Simulation summary

Calculations on trigonal LiInRuH6 (P312, no. 149) with r²SCAN (remark: doubtful) yield a hole effective mass m$_{h}$* harmonically averaged over directions of 4.334 m_e.

With PBEsol+U+D3, we obtain for Cu$_{2}$GaAlO$_{4}$ (P$\bar{3}$m1, trigonal) (remark: doubtful) a hole effective mass m$_{h}$* harmonically averaged over directions of 2.901 m_e.

With r²SCAN, we obtain for BaAu2SnTe2Se2 (C2) a hole effective mass m$_{h}$* harmonically averaged over directions of 0.533 m_e.

With vdW-DF-cx, we obtain for CsMg$_{4}$PAs$_{2}$ (P4/mmm, tetragonal) a hole effective mass m$_{h}$* harmonically averaged over directions of 0.508 m_e, a G$_{VRH}$ of 22.53 GPa, an aggregate Young's modulus Y (VRH) of 54.49 GPa, an elastic tensor component C$_{11}$ of 83.04 GPa and an elastic tensor component C$_{12}$ of 15.11 GPa.

Calculations on KAlS2 (I-42d) with PBEsol (remark: doubtful) yield a hole effective mass m$_{h}$* harmonically averaged over directions of 1.014 m_e.

With PBEsol, we obtain for SrZnOTe (Cmc21) a hole effective mass m$_{h}$* harmonically averaged over directions of 0.331 m_e, a G$_{VRH}$ of 22.76 GPa, an aggregate Young's modulus Y (VRH) of 59.57 GPa, a Poisson's ratio (Hill) of 0.309, a longitudinal sound speed in the polycrystalline material of 3.927 km s⁻¹ and a polycrystalline transverse sound velocity of 2.065 km s⁻¹.

With WC, we obtain for Al$_{3}$As$_{2}$Sb (P3m1, trigonal) a hole effective mass m$_{h}$* harmonically averaged over directions of 0.226 m_e.

Calculations on CaZn$_{4}$O$_{5}$ (C2/m, monoclinic) with PBEsol (remark: doubtful) yield a hole effective mass m$_{h}$* harmonically averaged over directions of 0.844 m_e.

With LAK, we obtain for CsMg$_{4}$P$_{2}$As (P4/mmm, tetragonal) a hole effective mass m$_{h}$* harmonically averaged over directions of 1.373 m_e.

Calculations on YInO$_{3}$ (Cm, monoclinic) with EV93 (remark: doubtful) yield a hole effective mass m$_{h}$* harmonically averaged over directions of 3.981 m_e.

With r2SCAN+rVV10+SOC, we obtain for KBaI$_{3}$ (Cmcm, orthorhombic) a hole effective mass m$_{h}$* harmonically averaged over directions of 0.964 m_e.

Calculations on Ag$_{2}$PdF$_{3}$Br (Amm2, orthorhombic) with r²SCAN (remark: doubtful) yield a hole effective mass m$_{h}$* harmonically averaged over directions of 1.577 m_e.

Calculations on Al2S2Te (I41md) with HSE06 yield a hole effective mass m$_{h}$* harmonically averaged over directions of 1.727 m_e.

With TM, we obtain for half-Heusler NbIrGe (F$\bar{4}$3m, cubic) a hole effective mass m$_{h}$* harmonically averaged over directions of 0.671 m_e.

With PBEsol, we obtain for Ge$_{4}$RuP$_{4}$ (P1, triclinic) a hole effective mass m$_{h}$* harmonically averaged over directions of 1.152 m_e, a G$_{VRH}$ of 77.39 GPa, an aggregate Young's modulus Y (VRH) of 189.2 GPa, a Poisson's ratio (Hill) of 0.222 and a longitudinal sound speed in the polycrystalline material of 6.387 km s⁻¹.

Calculations on CaFeO4 (I41/a) with r2SCAN+rVV10 yield a hole effective mass m$_{h}$* harmonically averaged over directions of 3.676 m_e and a maximum atom-resolved spin moment of 1.325 Bohr magnetons.

With r²SCAN, we obtain for YNbO$_{4}$ (P2/c, monoclinic) a hole effective mass m$_{h}$* harmonically averaged over directions of 1.776 m_e.

Calculations on RbNaCdSnCl$_{6}$ (R3, rhombohedral) with PBEsol yield a hole effective mass m$_{h}$* harmonically averaged over directions of 1.054 m_e, a G$_{VRH}$ of 8.43 GPa, an aggregate Young's modulus Y (VRH) of 22.88 GPa, an elastic tensor component C$_{11}$ of 41.35 GPa and an elastic tensor component C$_{12}$ of 22.99 GPa.

Calculations on CaYAgTe$_{3}$ (Cmcm, orthorhombic) with r2SCAN+SOC yield a hole effective mass m$_{h}$* harmonically averaged over directions of 0.337 m_e.

Calculations on KLaGe$_{2}$O$_{6}$ (Imm2, orthorhombic) with PBEsol+U (remark: doubtful) yield a hole effective mass m$_{h}$* harmonically averaged over directions of 1.204 m_e.

With PBEsol, we obtain for MgBe$_{3}$Se$_{4}$ (P$\bar{4}$3m, cubic) a hole effective mass m$_{h}$* harmonically averaged over directions of 0.429 m_e, a G$_{VRH}$ of 34.33 GPa, an aggregate Young's modulus Y (VRH) of 88.47 GPa, a highest zone-center phonon frequency of the computed cell of 540.2 cm^-1, a formation energy referenced to the F$\bar{4}$3m phases of MgSe and BeSe of 72.98 meV/atom and a Poisson's ratio (Hill) of 0.288.

With PBEsol, we obtain for MgCd3Zn3Se7 (R3m) a hole effective mass m$_{h}$* harmonically averaged over directions of 0.235 m_e, a G$_{VRH}$ of 19.12 GPa, an aggregate Young's modulus Y (VRH) of 51.43 GPa, an elastic tensor component C$_{11}$ of 83.98 GPa and an elastic tensor component C$_{12}$ of 40.42 GPa.

Calculations on K$_{2}$NaBi (F$\bar{4}$3m, cubic) with r²SCAN yield a hole effective mass m$_{h}$* harmonically averaged over directions of 0.244 m_e.

Calculations on LiAl$_{2}$BiO$_{6}$ (R3, rhombohedral) with WC (remark: doubtful) yield a hole effective mass m$_{h}$* harmonically averaged over directions of 3.655 m_e.

Calculations on ZnAlGaSe$_{4}$ (I$\bar{4}$, tetragonal) with r²SCAN yield a hole effective mass m$_{h}$* harmonically averaged over directions of 0.383 m_e.

With r²SCAN, we obtain for Ba4Tl3InBi2As2 (Cm) a hole effective mass m$_{h}$* harmonically averaged over directions of 0.515 m_e, a G$_{VRH}$ of 16.32 GPa, an aggregate Young's modulus Y (VRH) of 41.50 GPa, a highest zone-center phonon frequency of the computed cell of 138.2 cm^-1, a formation energy referenced to the Cm phases of Ba$_{4}$Tl$_{3}$InAs$_{4}$ and Ba$_{4}$Tl$_{3}$InBi$_{4}$ of 15.98 meV/atom and a Poisson's ratio (Hill) of 0.271.

Calculations on Ca$_{2}$SnPb$_{3}$Te$_{6}$ (C2, monoclinic) with LDA yield a hole effective mass m$_{h}$* harmonically averaged over directions of 0.110 m_e and a formation energy referenced to the Immm phases of CaPb$_{2}$Te$_{3}$ and CaSn$_{2}$Te$_{3}$ of 0.238 meV/atom.

With r2SCAN+D3(BJ), we obtain for In$_{2}$B$_{2}$O$_{4}$SeS (Cm, monoclinic) a hole effective mass m$_{h}$* harmonically averaged over directions of 1.611 m_e.

With PBEsol, we obtain for Cd$_{3}$HgS$_{3}$Se (Amm2, orthorhombic) a hole effective mass m$_{h}$* harmonically averaged over directions of 0.154 m_e, a G$_{VRH}$ of 16.61 GPa, an aggregate Young's modulus Y (VRH) of 45.51 GPa, a Poisson's ratio (Hill) of 0.370, a longitudinal sound speed in the polycrystalline material of 3.740 km s⁻¹ and a polycrystalline transverse sound velocity of 1.698 km s⁻¹.

Calculations on TaBiV$_{2}$O$_{10}$ (Amm2, orthorhombic) with PBEsol+U (remark: doubtful) yield a hole effective mass m$_{h}$* harmonically averaged over directions of 1.887 m_e.

With r²SCAN, we obtain for Ca$_{2}$SiTe$_{4}$ (I$\bar{4}$2m, tetragonal) a hole effective mass m$_{h}$* harmonically averaged over directions of 1.386 m_e.

Calculations on Ba$_{3}$SSe$_{2}$ (P$\bar{3}$m1, trigonal) with r²SCAN yield a hole effective mass m$_{h}$* harmonically averaged over directions of 0.571 m_e.